Computed values

Ga-Zn-O in the amorphous phase (Ga:Zn at. ratio 2:1), Ga atom (bonded to 5 O; 3.63 Å from the defect) at an O vacancy (charge 0; the missing O was bonded to 2 Ga and 1 Zn; nearest metals Ga at 1.4 Å, Ga at 1.6 Å, Zn at 2.4 Å, Ga at 3.1 Å and Ga at 3.3 Å); DFT (r2SCAN) (remark: not checked against measurements; a learned potential made the glass; with the core hole its sign may differ); initial-state Ga 1s binding-energy shift (relative to its element's mean in the defect-free film) -0.22 eV; initial-state Ga 1s binding-energy shift (relative to the same atom without the defect) -0.30 eV
the reaction cyclo[C(CH2CH3)(SiH3)CHCHCHCH]* → (EtCp)* + SiH3* on Ni/Si-terminated NiSi(010) (axes b < a < c); rev-vdW-DF2; C-Si distance in the transition state (breaking bond) 2.65 Å; magnitude of the transition state's imaginary frequency (rigid slab) 267 cm-1; net Bader charge on the adsorbate in the transition state -1.16 e; zero-point correction to the forward barrier -0.07 eV
hafnon (HfSiO₄), Si_{Hf}-B_{Si} pair, charge state -2, total spin 1/2, point group approx. Cs; PBEsol on HSE06 geometries; net spin on all the B atoms 0.00 electrons; net spin on all the Hf atoms 0.02 electrons; net spin on all the O atoms 0.38 electrons; net spin on all the Si atoms 0.60 electrons
α-SiO₂ (quartz) (10-10) with 7.6 vicinal Si–OH per nm², etch step (*O)2SiF2 + HCl(g) → (*O)SiClF2 + *OH (HCl breaking the Si-O back bond; once the site has reacted with 1 HF), simulation cell of 1.31 nm²; RPBE//r²SCAN+rVV10 (remark: r2SCAN+rVV10 missed its lab check on barriers); activation barrier (from the adsorbed state) 1.72 eV; transition-state energy (relative to the separated reactants) 1.59 eV; reverse barrier 0.96 eV
Ir(111)-(2×2) with 0.25 ML of O in fcc sites, Cl atom (bonded to Ir of the surface; one of 3 alike) of reacted SnCl4 (split into ClSn (on Ir) and 3 × Cl (on Ir)), adsorbed at a surface density of 0.98 × 10¹⁴ per cm²; PBEsol ΔSCF on r²SCAN+rVV10 geometries (remark: not checked against measurements; other products may be lower); core-level Cl 2p3/2 binding-energy shift (relative to Cl bonded to Sn in gaseous SnCl4, after adding the adsorbate-free surface's work function) -3.07 eV
SiH₃SiH₂ on Cl/Mo(321) at an Cl precoverage of 7.2 atoms/nm², in-plane cell area 1.11 nm²; r²SCAN+rVV10//rev-vdW-DF2 (remark: the same calculation in rev-vdW-DF2 missed its lab check on clean surfaces; the layer rearranges into a higher form than its reference, and a lower one may exist; an adsorbate has partly split; an adsorbed state may be short-lived); formation energy (against SiH4(g) and H2(g)) -2.01 eV; change in adsorption energy from the clean surface (positive if weaker) 1.81 eV
hydroxylated monoclinic HfO₂ (-111) facet with 2.3 terminal OH and 2.3 μ-OH groups per nm², surface O atom (bonded to 2 Hf, and to Sn of the adsorbate; 0.6 Å below the adsorbate-free surface's top heavy atom) beside the adsorbed product of the step O-H* + O-Sn(NMe2)3* → (O)2Sn(NMe2)2* + HNMe2 (earlier: Sn(NMe2)4 binds at O-H and loses NMe2 as HNMe2), adsorbed at a surface density of 0.76 × 10¹⁴ per cm²; PBEsol ΔSCF on r²SCAN+rVV10 geometries (remark: its lab check passed, but had no case like this; the product may have lower forms); core-level O 1s binding energy (from the vacuum level of the adsorbate-free surface, calibrated to one measured line) 535.66 eV; core-level O 1s binding-energy shift (relative to the substrate's own line) 0.32 eV
clean InP(110), C atom (bonded to 3 H and N; one of 8 alike) of intact adsorbed Hf(NMe2)4, adsorbed at a surface density of 0.68 × 10¹⁴ per cm²; PBEsol ΔSCF on r²SCAN+rVV10 geometries (remark: not checked against measurements); core-level C 1s binding-energy shift (relative to C bonded to 3 H and N in gaseous Hf(NMe2)4, a mean over 8 such atoms) -0.56 eV